Calculated properties

- hexagonal HfNbC$_2$ (P$\bar{6}$m2): DFT-PBE ΔE$_f$ -0.19 eV per atom
- rhombohedral Co$_3$Au$_3$Sn$_2$ (R$\bar{3}$m): DFT-r2SCAN ΔE$_f$ 0.17 eV per atom
- cubic Na$_2$TlIn (F$\bar{4}$3m): AM05 ΔE$_f$ -0.11 eV per atom
- orthorhombic TaV$_3$Si$_3$Ge (Pmm2): PET-MAD-S 1.6 (machine-learned potential) ΔE$_f$ -0.18 eV per atom
- MoCrSi2S2 (P2/m): DFT-PBEsol (remark: not the ground state) ΔE$_f$ -0.13 eV per atom
- cubic HfZr$_3$C$_4$ (Pm$\bar{3}$m): DFT-r2SCAN ΔE$_f$ -1.10 eV per atom
- hexagonal InGaTe$_2$ (P$\bar{6}$m2): PBE+D3(BJ) ΔE$_f$ -0.27 eV per atom
- Ni4Al2BiSb (Pm): DFT (LDA) ΔE$_f$ -0.29 eV per atom